DFT results

[r²SCAN] non-crystalline InGaZnO4, O atom (bonded to 1 In, 1 Ga and 2 Zn; 2.82 Å from the defect) at an O vacancy holding one H (charge +1; as H on metal; the missing O was bonded to 2 In, 1 Ga and 1 Zn; nearest metals In at 2.0 Å, Zn at 2.1 Å, Ga at 2.2 Å, In at 2.8 Å and Zn at 3.2 Å) (remark: such values missed their lab check; a learned potential made the glass; the sign means little, as η is near 1): quadrupole coupling C_Q of ¹⁷O = -2.57 MHz, field-gradient asymmetry η = 0.92